DFT results

pristine TiN(100), reaction Ru(tmm)(CO)3 → Ru(tmm)(CO)2* + CO* (Ru(tmm)(CO)3 = tricarbonyl(trimethylenemethane)ruthenium) at a full inhibitor layer of 1,3-dimethylimidazol-2-ylidene (bound by IMe → C5H7N2* + ½ H2; 3.4 per nm²), 10 Pa gas pressure, 1.78 nm² cell
functional: transition-state theory on r2SCAN+rVV10
remark: not checked against measurements; an unconfirmed saddle; its electronic state is in doubt; with estimated vibrations
activation energy for reaction out of the adsorbed state from the Arrhenius equation at 250 °C: 1.01 eV
log10 of the forward prefactor in s⁻¹ at 250 °C, with the adsorbed state as the initial state: 11.3
log k (base 10, k in s⁻¹) for the surface reaction from the adsorbed state at 250 °C: 1.6
log10(r_fwd / s⁻¹) per site at 250 °C, reverse reaction neglected: -5.9

amorphous SiO2 with 4.1 OH/nm², reaction O-H* + LaCp3 → O-La(C5H5)2* + CpH (LaCp3 = tris(cyclopentadienyl)lanthanum) at a full inhibitor layer of (dimethylamino)trimethylsilane (bound by SiMe3(NMe2) + H* → SiC3H9* + C2H7N; 2.8 per nm²), less one molecule per cell,, 10 Pa gas pressure, 1.45 nm² cell
functional: transition-state theory on optB88-vdW//r2SCAN+rVV10
remark: not checked against measurements; one patch of a glass that a learned potential made; the slab has a lower form; with estimated vibrations
activation energy for reaction out of the adsorbed state from the Arrhenius equation at 250 °C: 0.54 eV
log k (base 10, k in s⁻¹) for the surface reaction from the adsorbed state at 250 °C: 6.2
decadic logarithm of the reverse reaction rate constant, k in s⁻¹, at 250 °C: 8.0
decadic logarithm of the reaction probability per incident molecule at 250 °C: -0.3

amorphous Si3N4 with 4.3 NH2 and 4.3 NH per nm², reaction N-H* + MoCl5 → N-MoCl4* + HCl at a full inhibitor layer of phenol (bound by phenol → C6H5O* + H*; 1.7 per nm²), less one molecule per cell,, 1.16 nm² cell, gas at 10 Pa
functional: transition-state theory on HSE06-D3(BJ)//r2SCAN+rVV10
remark: not checked against measurements; its edge-sharing tetrahedra may be unusually reactive; its electronic state is in doubt; one patch of a glass that a learned potential made; the slab has a lower form; with estimated vibrations
activation energy for reaction out of the adsorbed state from the Arrhenius equation at 400 °C: 0.63 eV
log k (base 10, k in s⁻¹) for the surface reaction from the adsorbed state at 400 °C: 8.5

pristine W(110), reaction AlCl3 → AlCl2* + Cl* at a full inhibitor layer of aniline (bound by aniline → C6H6N* + ½ H2; 2.7 per nm²), less one molecule per cell,, 10 Pa gas pressure, 1.48 nm² cell
functional: transition-state theory on r2SCAN+rVV10
remark: not checked against measurements; with estimated vibrations
activation energy for reaction out of the adsorbed state from the Arrhenius equation at 250 °C: 0.16 eV
log10 of the forward prefactor in s⁻¹ at 250 °C, with the adsorbed state as the initial state: 13.1
log k (base 10, k in s⁻¹) for the surface reaction from the adsorbed state at 250 °C: 11.6
decadic logarithm of the reverse reaction rate constant, k in s⁻¹, at 250 °C: 11.2
log10(r_fwd / s⁻¹) per site at 250 °C, reverse reaction neglected: 4.3

pristine Mo(110), reaction Mo(CO)6 → Mo(CO)5* + CO* at a full inhibitor layer of (dimethylamino)trimethylsilane (bound by SiMe3(NMe2) → SiC5H14N* + ½ H2; 2.0 per nm²), 10 Pa gas pressure, 1.54 nm² cell
functional: transition-state theory on r2SCAN+rVV10
remark: not checked against measurements; from a constrained structure, not a true saddle; its electronic state is in doubt; the inhibitors move aside, over an unknown barrier; the rate leaves out the wait in a deeper state, so may be far too fast; the top may be a constrained point on the way into the layer; with estimated vibrations
activation energy for reaction out of the adsorbed state from the Arrhenius equation at 250 °C: 0.44 eV
log10 of the forward prefactor in s⁻¹ at 250 °C, with the adsorbed state as the initial state: 9.4
log k (base 10, k in s⁻¹) for the surface reaction from the adsorbed state at 250 °C: 5.1

pristine Ru(0001), reaction [C5H7O2]* + HfCp2Me2 → Me* + [C5H7O2]Hf(C5H5)2Me* (HfCp2Me2 = bis(cyclopentadienyl)dimethylhafnium) at a full inhibitor layer of acetylacetone (enol) (bound by Hacac → C5H7O2* + ½ H2; 2.5 per nm²), 10 Pa gas pressure, 1.57 nm² cell
functional: transition-state theory on rev-vdW-DF2//r2SCAN+rVV10
remark: not checked against measurements; other bonds change too; with estimated vibrations
activation energy for reaction out of the adsorbed state from the Arrhenius equation at 250 °C: 0.74 eV
log k (base 10, k in s⁻¹) for the surface reaction from the adsorbed state at 250 °C: 3.4
decadic logarithm of the reverse reaction rate constant, k in s⁻¹, at 250 °C: -2.7
decadic logarithm of the reaction probability per incident molecule at 250 °C: -7.7

amorphous HfO2 with 6.7 OH per nm², carrying the product of O-H* + MoO2Br2 → O-MoO2Br* + HBr, reaction MoO2Br* + H2 → MoHO2* + HBr, 1.19 nm² cell, gas at 10 Pa
functional: transition-state theory on HSE06-D3(BJ)//r2SCAN+rVV10
remark: not checked against measurements; one patch of a glass that a learned potential made
activation energy for reaction out of the adsorbed state from the Arrhenius equation at 250 °C: 1.18 eV
log k (base 10, k in s⁻¹) for the surface reaction from the adsorbed state at 250 °C: -1.2
decadic logarithm of the reverse reaction rate constant, k in s⁻¹, at 250 °C: 11.2
Ea for desorption of the gaseous product (Arrhenius, 250 °C): 0.38 eV
log10(k_des/s⁻¹) of the gaseous product at 250 °C: 11.6
decadic logarithm of the reaction probability per incident molecule at 250 °C: -13.8

a-MoO3 surface (4.1 OH nm⁻²) representing the native oxide of molybdenum, reaction O-H* + Ru(EtCp)2 → O-Ru(EtCp)* + EtCpH (Ru(EtCp)2 = bis(ethylcyclopentadienyl)ruthenium) at a full inhibitor layer of butanethiol (bound by BuSH + OH* → C4H9S* + H2O; 4.1 per nm²), less one molecule per cell,, 10 Pa gas pressure, 1.46 nm² cell
functional: transition-state theory on rev-vdW-DF2//r2SCAN+rVV10
remark: not checked against measurements; a spectator ligand has slipped on or left its metal; from a constrained structure, not a true saddle; one patch of a glass that a learned potential made; with estimated vibrations
activation energy for reaction out of the adsorbed state from the Arrhenius equation at 250 °C: 2.04 eV
log k (base 10, k in s⁻¹) for the surface reaction from the adsorbed state at 250 °C: -6.4
decadic logarithm of the reaction probability per incident molecule at 250 °C: -17.2

amorphous Al2O3 with 7.2 OH per nm², carrying the product of O-H* + MoCp2H2 → O-MoH2(C5H5)* + CpH, reaction MoH2(C5H5)* + H2 → MoH3* + CpH, 10 Pa gas pressure, 1.11 nm² cell
functional: transition-state theory on HSE06-D3(BJ)//r2SCAN+rVV10
remark: not checked against measurements; a lower path may exist; a spin crossing wasn't calculated; one patch of a glass that a learned potential made; the slab has a lower form
activation energy for reaction out of the adsorbed state from the Arrhenius equation at 250 °C: 1.49 eV
log k (base 10, k in s⁻¹) for the surface reaction from the adsorbed state at 250 °C: -4.5
decadic logarithm of the reverse reaction rate constant, k in s⁻¹, at 250 °C: 5.0
log10(r_fwd / s⁻¹) per site at 250 °C, reverse reaction neglected: -11.7

bare Ir(111), reaction HfCl4 → HfCl3* + Cl* at a full inhibitor layer of (dimethylamino)trimethylsilane (bound by SiMe3(NMe2) → SiC5H14N* + ½ H2; 1.9 per nm²), less one molecule per cell,, 1.59 nm² cell, gas at 10 Pa
functional: transition-state theory on r2SCAN+rVV10
remark: not checked against measurements; with estimated vibrations
activation energy for reaction out of the adsorbed state from the Arrhenius equation at 250 °C: 0.54 eV
log10 of the forward prefactor in s⁻¹ at 250 °C, with the adsorbed state as the initial state: 13.1
log k (base 10, k in s⁻¹) for the surface reaction from the adsorbed state at 250 °C: 7.9
decadic logarithm of the reverse reaction rate constant, k in s⁻¹, at 250 °C: 10.7
log10(r_fwd / s⁻¹) per site at 250 °C, reverse reaction neglected: 4.1

pristine Cu(111), reaction Cu(dmap)2 → Cu(dmap)* + dmap* (Cu(dmap)2 = bis(1-dimethylamino-2-propoxo)copper), 10 Pa gas pressure, 1.48 nm² cell
functional: transition-state theory on rev-vdW-DF2//r2SCAN+rVV10
remark: this method missed its lab check on sticking probabilities; a higher saddle may lie on the way; a lower, reacted state exists
activation energy for reaction out of the adsorbed state from the Arrhenius equation at 250 °C: 0.55 eV
log k (base 10, k in s⁻¹) for the surface reaction from the adsorbed state at 250 °C: 7.6
decadic logarithm of the reverse reaction rate constant, k in s⁻¹, at 250 °C: 5.0
log10(r_fwd / s⁻¹) per site at 250 °C, reverse reaction neglected: 4.1